Calculated properties

Si, tin–arsenic defect pair (Sn$_\text{Si}$–As$_\text{Si}$), charge +1, atom: Si with 3 Si at 2.35 to 2.36 Å and 1 As at 2.40 Å, 2.4 Å from the defect
functional: r2SCAN ΔSCF
remark: such values missed their lab check; one k-point can split like atoms by about 0.3 eV; the frozen core may make Si's shifts 10 to 20% too large
core-level Si 2p binding-energy shift (relative to the perfect crystal): 0.78 eV
initial-state part of the Si 2p shift (relative to the perfect crystal): 0.80 eV
final-state (screening) part of the Si 2p shift (relative to the perfect crystal): -0.02 eV